Computed values

[PBE] zinc-blende Si0.5Ge0.5 (space group F-43m, cubic), bismuth-for-germanium substitution (Bi_Ge), 1 out of 16 (remark: doubtful): net spin magnetic moment per cell = 0.322 μ_B, largest local magnetic moment (spin contribution) = 0.010 μ_B
[PBE] hexagonal ordered Sn0.5Si0.5C(11-20) slab (space group P63mc, hexagonal), 6.7 Å thick film: ⟨dNN⟩ = 1.907 Å, slab thickness between the outermost nuclei = 5.568 Å, smallest interatomic separation = 1.809 Å
[PW91] hexagonal PbVSe3 (space group P63/mmc, hexagonal): DOS within ~0.4 eV of EF = 0.746 states/eV per atom
[PBEsol] cubic Lu2CdSe4 (space group Fd-3m, cubic), neutral cadmium-on-lutetium antisite (Cd_Lu), 28-atom host supercell: average outward displacement of the defect's nearest neighbors = 0.023 Å, maximum host-atom displacement = 0.034 Å
[r2SCAN+rVV10] W3MoSe4Te4 (space group Pm), neutral Te vacancy (site 1 of 4), 24-atom cell: calculated ε(lowest unoccupied) − ε(highest occupied) = 0.000 eV
[PBE] trigonal ordered Cd0.5Zn0.5Se(11-20) slab (space group P3m1, trigonal), 8.3 Å thick film: EA = 4.00 eV
[PBEsol] monoclinic Ni3Sn4(001) slab (space group C2/m, monoclinic), 5.0 Å thick film: E_vac − EF = 4.42 eV
[PBE] Zn2SSe (space group R3m), (11-20) surface, 5.8 Å film: EA = 3.60 eV
[PBEsol] rhombohedral ordered Ga0.5Al0.5(10-10) slab (space group R-3m, rhombohedral), 10.0 Å thick film: specific surface energy = 0.74 J/m2
[PBEsol] tetragonal WSi2, at a (001) biaxial strain of +2%: lattice parameter a = 3.266 Å, c lattice constant = 7.770 Å; vs experimental value: unstrained WSi2 (body-centered tetragonal, I4/mmm): a = 3.22, c = 7.87 Å (X-ray diffraction)
[LDA] tetragonal ordered Sn0.3Si0.7 (space group I-4m2, tetragonal): DOS within ~0.4 eV of EF = 0.135 states/eV per atom
[PBEsol] alpha-LiAlO2, -0.75% biaxial epitaxial strain on (0001), i.e. {111} referred to the cubic parent cell: calculated largest gap near EF = 6.597 eV, calculated ε(lowest unoccupied) − ε(highest occupied) = 6.597 eV
[PBE] half-Heusler ScAuSn, titanium-for-scandium substitution (Ti_Sc), 1 out of 8: calculated ε(lowest unoccupied) − ε(highest occupied) = 0.000 eV
[PBE] trigonal ScIn2Al3N6 (space group P3m1, trigonal): calculated largest gap near EF = 0.837 eV, calculated ε(lowest unoccupied) − ε(highest occupied) = 0.837 eV
[PBE] CdPd7Si4 (space group Cm), far pair (remark: doubtful: it includes the strain energy of another functional's geometry): pair interaction energy E_int (negative values indicate attraction) = -1.075 eV
[r2SCAN] Janus SnSSe (space group P3m1), sheet, 5 layers (remark: doubtful): ionization potential (IP) = 5.62 eV
[r2SCAN] trigonal HfNbAlC (space group P-3m1, trigonal), neutral missing aluminum atom (v_Al), 32-atom host supercell: average outward displacement of the defect's nearest neighbors = -0.008 Å, maximum host-atom displacement = 0.092 Å
[PBE] monoclinic ordered Nb0.75Ta0.25Al2 (space group Cm, monoclinic) (remark: doubtful: it includes the strain energy of another functional's geometry): E_f = -0.31 eV per atom
[PBEsol] trigonal SrGaAl2Si (space group P-3m1, trigonal), gold-for-gallium substitution (Au_Ga), 1 out of 8: DOS within ~0.4 eV of EF = 0.342 states/eV per atom
[PBEsol] thiospinel FeSc2S4: total magnetic moment per atom = 0.57 μB per atom
[PBE] tetragonal Pb3STe2(100) slab (space group I4/mmm, tetragonal), 11.1 Å thick film (remark: doubtful: it includes the strain energy of another functional's geometry): specific surface energy = 0.22 J/m2
[PBEsol] orthorhombic TiWSi4 (space group F222, orthorhombic): volume = 13.5 Å³ per atom
[PBEsol] NiAs-type MnSb(10-10) slab (space group P63/mmc, hexagonal), 7.1 Å thick film (remark: doubtful: it includes the strain energy of another functional's geometry): specific surface energy = 1.06 J/m2
[PBEsol] rhombohedral TiTaCN(11-20) slab (space group R3m, rhombohedral), 6.1 Å thick film: specific surface energy = 3.29 J/m2
[PBEsol] wakefieldite (YVO4), (110) facet, 7.5 Å thick film: ⟨dNN⟩ = 1.801 Å, slab thickness between the outermost nuclei = 6.951 Å, smallest interatomic separation = 1.697 Å
[MACE-MPA-0+D3(BJ) (machine-learned potential)] orthorhombic Al3AsSb2 (space group Imm2, orthorhombic), neutral missing aluminum atom (v_Al) (next to 2 As and 2 Sb), 30-atom supercell, referenced to the pure elements: energy of formation = 1.95 eV
[LDA] CrBr3 (space group R-3), sheet, 1 layer: directionally averaged hole effective mass (harmonic mean) = 3.556 m0, largest local magnetic moment (spin contribution) = 2.772 μ_B
[rev-vdW-DF2] rhombohedral TiNbCN (space group R3m, rhombohedral), chlorine-for-carbon substitution (Cl_C), 7.69% Cl doping: DOS within ~0.4 eV of EF = 0.363 states/eV per atom
[PBE+D3(BJ)] tetragonal CuIn2Te4 (space group I-4, tetragonal), silicon-for-indium substitution (Si_In) (site 1 of 2), 1 out of 10 (remark: doubtful): DOS within ~0.4 eV of EF = 0.389 states/eV per atom
[r2SCAN] trigonal ordered In0.5Al0.5As0.5P0.5 (space group P3m1, trigonal): lattice parameter a = 4.086 Å, c lattice constant = 6.709 Å
[LDA] monoclinic Si4N4SeO (space group Cm, monoclinic), neutral nitrogen self-interstitial (N_i), 30-atom host supercell: calculated largest gap near EF = 2.026 eV, calculated ε(lowest unoccupied) − ε(highest occupied) = 0.727 eV
[PBEsol] defect chalcopyrite ZnIn2Se4, tin-for-indium substitution (Sn_In) (site 2 of 2), doped at 1 in 10, biaxially strained by -1% in the (001) plane (remark: doubtful): net spin magnetic moment per cell = 0.250 μ_B, largest local magnetic moment (spin contribution) = 0.035 μ_B